Calculated properties

compound	space group	method	result
tetragonal CdSiN₂	#122	r2SCAN shifted to the HSE06 gap	n_o(589 nm) 2.31; refractive index n_c at 589 nm 2.25
rhombohedral Ti₂SnP	#160	r²SCAN	electric field gradient (EFG) V_zz at tin nuclei -24.7 ×10²¹ V/m²; η_Q(Sn) 0.00; electric field gradient (EFG) V_zz at phosphorus nuclei 0.35 ×10²¹ V/m²; η_Q(P) 0.00
monoclinic LiSr₃MoO₆	#15	r2SCAN+U	E_f -2.75 eV per atom
monoclinic Fe₂Pd₅Au₂	#12	r²SCAN	product of resistivity and electron mean free path along the least favourable axis 17.7 ×10⁻¹⁶ Ω m²; spin polarization of the current 65 %
monoclinic C₃H₃F₃N₄	#14	r2SCAN+rVV10	effective electron mass at 3° to the c direction 2.2 mₑ; electron effective mass along b 8.6 mₑ; electron effective mass at 3° from the normal to the bc plane 28 mₑ
hexagonal Y₃Mg₃Cu₂Zn	#189	r²SCAN	calculated band-gap energy 0.00 eV
tetragonal Ca₄ZrPd₅	#123	r²SCAN	interband ε_2 at 3 eV 5.4; interband ε_2 at 5 eV 5.9
C11H15LaO10	P-1	r2SCAN+rVV10 shifted to the HSE06 gap	refractive index n (λ → ∞) 1.68; high-frequency relative permittivity 2.83; index of refraction at 589 nm 1.72; Δn(λ → ∞) 0.180; optical anisotropy Δn (589 nm) 0.204; Abbe number 28
monoclinic CaCo₂(PO₄)₂	#15	r2SCAN+U	total magnetic moment per atom 0.23 Bohr magnetons per atom
rhombohedral Mn₃Sb(PO₄)₆	#146	HSE06	calculated band-gap energy 0.19 eV
monoclinic Ba₂GaSbAs	#11	HSE06	calculated band gap including spin-orbit coupling 0.00 eV
Ca2AgZn	P4/mmm	r²SCAN	average Bader volume per Ca atom 15.3 Å^3; average Bader volume per Ag atom 35.3 Å^3; average Bader volume per Zn atom 33.0 Å^3